Simulation summary

Ir-Co-Ga compound IrCo2Ga3 in P4/mmm, tetragonal by PET-OMat-S (machine-learned potential) → energy of formation -0.3 eV per atom
yttrium scandium nitride Y2Sc3N5 in C2/m, monoclinic by MACE-MPA-0 (machine-learned potential) → energy of formation -1.8 eV per atom
ordered WS1.5Se0.5 in Cm, monoclinic, 2D slab, 1L by PET-MAD-S 1.6+D3(BJ) (machine-learned potential) → energy of formation -0.8 eV per atom
PbFBr in P4/nmm by PBEsol → energy of formation -1.7 eV per atom
yttrium scandium nitride YSc4N5 in Immm, orthorhombic by BLYP (remark: doubtful: it includes the strain energy of another functional's geometry) → energy of formation -2.1 eV per atom
cobalt nickel silicide CoNiSi4 in P4/mmm, tetragonal by PBEsol → energy of formation -0.5 eV per atom
Fe-Pd-Pt compound FePd2Pt in Fmmm, orthorhombic by PBE → energy of formation -0.1 eV per atom
ordered RuGe0.5Si0.5 in P21, monoclinic by AM05 (remark: doubtful: it includes the strain energy of another functional's geometry) → energy of formation -0.5 eV per atom